{"compound": "CaZrP2O8", "space_group": "C2/m", "system": "lattice fixed to that of SrZrP2O8", "method": "RS-DDH", "theoretical smallest direct gap [eV]": 7.216}
{"compound": "Al2P2Se5S", "space_group": "Cm", "method": "PBEsol+D3", "remark": "doubtful: it includes the strain energy of another functional's geometry", "ΔE_mix vs. C2/m AlPSe3 and C2/m AlPS3 [meV atom⁻¹]": 29.28}
{"compound": "TaVMoRh", "space_group": "F-43m", "method": "PBEsol", "bulk elastic modulus [GPa]": 249}
{"compound": "NbPt", "space_group": "Pmma", "system": "+1.8% [010]/[001] shear strain", "method": "rSCAN", "density of electronic states g(E) within roughly 0.2 eV on either side of the Fermi level [states/eV per atom]": 0.839, "Fermi velocity averaged over the Fermi surface [10⁵ m/s]": 4.165}
{"compound": "In3Ga3SSe5", "space_group": "Cm", "method": "rVV10", "formation enthalpy [eV atom⁻¹]": -0.5}
{"compound": "K2MoCl4Br2", "space_group": "I4/mmm", "method": "HSE06", "theoretical band gap [eV]": 1.4}
{"compound": "TaTiMn4", "space_group": "F-43m", "method": "AM05", "net magnetization [μB/atom]": 0.3}
{"compound": "CaRhGa", "space_group": "P4/nmm", "method": "HSE06", "volume [A^3/atom]": 21}
{"compound": "ordered Al0.5Ga0.5Se", "space_group": "Cm", "method": "r²SCAN+D3(BJ)", "formation enthalpy [eV atom⁻¹]": -0.7}
{"compound": "Ti4AuSiC2", "space_group": "P-6m2", "method": "HISS", "theoretical band gap [eV]": 0.0}
{"compound": "ordered Cd0.4Zn0.6Te", "space_group": "R3m", "method": "PBEsol", "volume [A^3/atom]": 30}
{"compound": "CaSc2Ir3", "space_group": "P4/mmm", "method": "vdW-DF", "volume [A^3/atom]": 18}
{"compound": "WNbMo4", "space_group": "P-3m1", "method": "PBEsol", "volume [A^3/atom]": 16}
{"compound": "SnGeSi8C2", "space_group": "Cm", "method": "PBEsol", "density of electronic states g(E) within roughly 0.4 eV on either side of the Fermi level [states/eV per atom]": 0.203, "polycrystalline shear modulus in the Voigt-Reuss-Hill approximation [GPa]": 41.30, "VRH Young's modulus [GPa]": 107.2, "highest Γ-point phonon frequency of the simulation cell [1/cm]": 714.2, "ΔE_mix vs. P3m1 GeSi4C and P3m1 SnSi4C [meV atom⁻¹]": 7.691, "ν (Hill average)": 0.297}
{"compound": "Ta2NbCN2", "space_group": "Cm", "method": "HISS", "theoretical band gap [eV]": 0.0}
{"compound": "HfPt2O6", "space_group": "P-31m", "method": "PBEsol", "remark": "doubtful", "electron effective mass [m_e]": 0.78}
{"compound": "Cs2RhClBr5", "space_group": "I4mm", "method": "PET-OMat-S (machine-learned potential)", "volume [A^3/atom]": 36}
{"compound": "CsRbTlInO4", "space_group": "P2/m", "method": "mTASK", "theoretical smallest direct gap [eV]": 2.519}
{"compound": "NaCl-type InSe", "system": "under biaxial strain of +0.75% in the (001) plane", "method": "TPSS", "remark": "doubtful: the k-mesh, or the interpolation on it, may be too coarse", "strain energy per atom [meV atom⁻¹]": 0.768, "mean in-plane normal stress in the tension-positive convention [GPa]": 0.588}
{"compound": "AlPb3", "space_group": "Pm-3m", "method": "EAM (force field)", "volume [A^3/atom]": 27}
{"compound": "La3In2", "space_group": "Immm", "system": "under biaxial strain of -3.6% in the (010) plane", "method": "PET-OMAD-S (machine-learned potential)", "lowest optical phonon frequency at Γ (imaginary shown as negative) [1/cm]": -34.40}
{"compound": "BePb3STe3", "space_group": "R3m", "method": "LDA", "volume [A^3/atom]": 32}
{"compound": "Pd2P4S5O7", "space_group": "P1", "method": "MACE-MPA-0 (machine-learned potential)", "bulk elastic modulus [GPa]": 34}
{"compound": "alpha-CdSO4", "space_group": "Pmn2_1", "system": "2 GPa", "method": "M06-SX", "theoretical band gap [eV]": 6.0}